Task: estimate the LDA+SOC result for Ta2AsP (Imm2) (biaxially strained by -1% in the (001) plane (tetragonal {001})).
Answer: density of states within about 0.4 eV of the Fermi level 0.205 states/eV per atom

Q: What does PBEsol give for Al2Ni3Ti3 (Pm)?
A: The density of states within about 0.4 eV of the Fermi level is 0.918 states/eV per atom.

Task: estimate the PBEsol result for TiW2 (P-3m1).
Answer: density of states within about 0.4 eV of the Fermi level 0.912 states/eV per atom

Q: What does LDA give for P substituting for C in TaSiC2 (P-4m2) (1 in 16)?
A: The density of states within about 0.4 eV of the Fermi level is 0.463 states/eV per atom.

Q: What does r2SCAN give for Pt3Pd3CoMn (P-4m2)?
A: The density of states within about 0.4 eV of the Fermi level is 0.709 states/eV per atom, the spin polarisation near the Fermi level is -14.10 % and the largest spin moment on one atom is 4.029 μB.

Q: What does r2SCAN give for a neutral Ti vacancy (site 4 of 4) in Ti6CN5 (Cmmm) (24-atom cell)?
A: The density of states within about 0.4 eV of the Fermi level is 0.289 states/eV per atom.

Q: What does PBEsol give for SnCSi6 (R3m)?
A: The density of states within about 0.4 eV of the Fermi level is 0.157 states/eV per atom.

Q: What does PBE give for a 2D sheet of Ta4Se5S3?
A: The density of states within about 0.4 eV of the Fermi level is 0.585 states/eV per atom.